PBEsol predicts that the band of the O-H stretch of OH bonded to Hf and Si (2 modes per cell) at the reacting site after the step O-H* + HfCl4 → O-HfCl3* + HCl on OH–Si(111) with one OH on every atop site (1.2 nm² cell) (remark: not checked against measurements; an idealized termination; the product may have lower forms) has an IR intensity per cell with the field normal to the surface of 42 km/mol.
r2SCAN+rVV10 predicts that the band of the umbrella of CH3 bonded to N (one mode per cell) at the reacting site after the step O-H* + (O)2Hf(NEtMe)2* → (O)3Hf(NEtMe)* + HNEtMe (earlier: Hf(NEtMe)4 binds at O-H and loses NEtMe as HNEtMe, then the grafted group loses NEtMe as HNEtMe to another O-H) on amorphous SiO2 with 4.1 OH per nm² (1.5 nm² cell) (remark: not checked against measurements; one small patch, and a learned potential made the glass; the product may have lower forms) has an IR intensity per cell with the field normal to the surface of 2.4 km/mol.